DFT results

With ωB97M-V//ωB97X-D3(BJ), we obtain for the gas-phase dissociation SiMe3Br⁺ → SiMe2Br + CH3⁺ (remark: not checked against measurements) a dissociation energy at 0 K of 4.02 eV.

Calculations on the gas-phase dissociation As(O)H⁻ → AsH⁻ + O with ωB97M-V//ωB97X-D3(BJ) (remark: not checked against measurements) yield a dissociation energy at 0 K of 4.82 eV.

Calculations on the MoCl(NH$_{2}$)⁻ + O dissociation channel of isolated MoOCl(NH$_{2}$)⁻ with ωB97M-V//ωB97X-D3(BJ) (remark: not checked against measurements; a ground state's spin is unsure) yield a dissociation energy at 0 K of 6.86 eV.

With ωB97M-V//ωB97X-D3(BJ), we obtain for the gas-phase dissociation SiHBr3⁺ → SiHBr2⁺ + Br (remark: not checked against measurements) a dissociation energy at 0 K of 1.10 eV.